Within HSE06, as a correction to r2SCAN+rVV10, the (010) monoclinic BiTlO2 surface [C2/c] is found to have an ionization energy of the lowest-energy surface (HSE06) of 4.90 eV and a HSE06 electron affinity of 2.91 eV.